DFT results

compound, case, functional, bond length from Ti to the ligand's phosphoryl O [Å], length of the terminal Ti–oxo bond [Å], shortest Ti–O(water) distance [Å], greatest titanium–oxygen bond length to an aqua ligand [Å]
[TiO(HPO4)(H2O)4] in water, "distorted octahedral, singlet, ligand bound by 1 phosphoryl O, protonated at phosphoryl O; ligand, in any protonation state: phosphate", B3LYP-D4/C-PCM with no outer waters, 1.913, 1.639, 2.093, 2.358